DFT results

Task: estimate the r2SCAN+rVV10 result for H2O2 on β-Si3N4(0001) with surface coverages of 6.0 OH/nm² and 6.0 NH/nm² (coverage 0.67 per nm², intact) (remark: the surface is metastable, as it has a lower form).
Answer: shortest hydrogen bond (O-H···O, from the adsorbate's H to the acceptor) 1.78 Å, largest change in O-H bond length on adsorption 0.018 Å and largest change in O-O bond length on adsorption 0.002 Å

Q: What does r2SCAN+rVV10 give for SiH3(NMe2) adsorbed on α-quartz SiO2(0001) with 9.7 geminal silanols per nm² (coverage 0.70 per nm², intact)?
A: The shortest hydrogen bond (O-H···N, from the surface's H to the acceptor) is 1.61 Å, the largest change in Si-N bond length on adsorption is 0.044 Å and the largest change in C-N bond length on adsorption is 0.020 Å.

Q: What does r2SCAN+rVV10 give for pyridine adsorbed on Si0.5Ge0.5(100), with OH on each dimer's Si and H on its Ge, on alternate sides of the row (coverage 0.82 per nm², intact) (remark: one random arrangement of the alloy)?
A: The shortest hydrogen bond (O-H···N, from the surface's H to the acceptor) is 1.64 Å.

Q: What does r2SCAN+rVV10 give for HCl adsorbed on zinc-blende ZnS(110), with one H2S for each top Zn, a third of them split into SH and H (coverage 0.82 per nm², intact) (remark: the surface is metastable, as it has a lower form; at best metastable, as a reacted form is lower in r2SCAN+rVV10)?
A: The shortest hydrogen bond (Cl-H···S, from the adsorbate's H to the acceptor) is 1.96 Å and the largest change in Cl-H bond length on adsorption is 0.097 Å.

Q: What does r2SCAN+rVV10 give for Mo(NtBu)2(NMe2)2 adsorbed on Si(100)-(2×1), with one OH and one H on each dimer, and every OH on the same side of the row (coverage 0.42 per nm², intact) (remark: at best metastable, as a reacted form is lower in r2SCAN+rVV10)?
A: The shortest hydrogen bond (O-H···N, from the surface's H to the acceptor) is 1.73 Å, the largest change in Mo-N bond length on adsorption is 0.044 Å and the largest change in C-N bond length on adsorption is 0.014 Å.

Task: estimate the r2SCAN+rVV10 result for the COS adsorption complex on OH-covered amorphous Al2O3, with 7.2 OH groups/nm² (coverage 0.90 per nm², intact) (remark: one small patch, and a learned potential made the glass; the surface is metastable, as it has a lower form).
Answer: shortest hydrogen bond (O-H···O, from the surface's H to the acceptor) 2.22 Å, largest change in S-C bond length on adsorption 0.002 Å and largest change in C-O bond length on adsorption 0.000 Å

Q: What does r2SCAN+rVV10 give for MeSH adsorbed on amorphous Si2N2O with 1.7 NH2, 3.4 OH and 3.4 NH per nm² (coverage 0.85 per nm², intact) (remark: one small patch, and a learned potential made the glass; the surface is metastable, as it has a lower form)?
A: The shortest hydrogen bond (S-H···N, from the adsorbate's H to the acceptor) is 2.06 Å, the largest change in S-H bond length on adsorption is 0.019 Å, the largest change in S-C bond length on adsorption is 0.005 Å and the largest change in C-H bond length on adsorption is 0.001 Å.

Task: estimate the r2SCAN+rVV10 result for HCl adsorption on GaN(0001) with F coverage of three quarters relative to the top Ga atoms (coverage 0.95 per nm², intact) (remark: the slab has an unscreened polarization field; at best metastable, as a reacted form is lower in r2SCAN+rVV10).
Answer: shortest hydrogen bond (Cl-H···F, from the adsorbate's H to the acceptor) 1.95 Å and largest change in Cl-H bond length on adsorption 0.008 Å

Q: What does r2SCAN+rVV10 give for hexafluorobutadiene adsorbed on hydroxylated wurtzite ZnO(10-10), with 3.0 terminal OH, 3.0 bridging OH and 3.0 H2O per nm² (coverage 0.75 per nm², intact) (remark: at best metastable, as a reacted form is lower in r2SCAN+rVV10)?
A: The shortest hydrogen bond (O-H···F, from the surface's H to the acceptor) is 2.19 Å and the largest change in C-F bond length on adsorption is 0.010 Å.

Task: estimate the r2SCAN+rVV10 result for Ge(100)-(2×1) with one OH and one H on each dimer (OH all on the same side of the row) and adsorbed HCl (coverage 0.78 per nm², intact) (remark: at best metastable, as a reacted form is lower in r2SCAN+rVV10).
Answer: shortest hydrogen bond (Cl-H···O, from the adsorbate's H to the acceptor) 1.51 Å and largest change in Cl-H bond length on adsorption 0.090 Å

Q: What does r2SCAN+rVV10 give for tricarbonyl(2,3-dimethylbutadiene)ruthenium adsorbed on TiN(111), with a full layer of NH in the places of the next N (coverage 1.08 per nm², intact) (remark: an idealized termination)?
A: The shortest hydrogen bond (N-H···O, from the surface's H to the acceptor) is 2.28 Å.

Task: estimate the r2SCAN+rVV10 result for SiMe3Cl adsorbed on hydroxylated anatase TiO2(001), with 4.7 terminal OH per nm² (coverage 0.78 per nm², intact) (remark: the real surface's reconstruction is left out).
Answer: shortest hydrogen bond (O-H···Cl, from the surface's H to the acceptor) 2.26 Å and largest change in Si-Cl bond length on adsorption 0.032 Å

Q: What does r2SCAN+rVV10 give for H2O adsorbed on AlN(0001), with NH2 on three in four of the top Al atoms and NH3 on the rest (coverage 1.00 per nm², intact) (remark: the slab has an unscreened polarization field)?
A: The shortest hydrogen bond (O-H···N, from the adsorbate's H to the acceptor) is 1.91 Å and the largest change in O-H bond length on adsorption is 0.022 Å.

Task: estimate the r2SCAN+rVV10 result for MeSO3H adsorbed on 4H-SiC(0001), with one OH on each top Si atom (coverage 1.02 per nm², intact) (remark: an idealized termination).
Answer: shortest hydrogen bond (O-H···O, from the adsorbate's H to the acceptor) 1.59 Å, largest change in O-H bond length on adsorption 0.040 Å and largest change in S-O bond length on adsorption -0.034 Å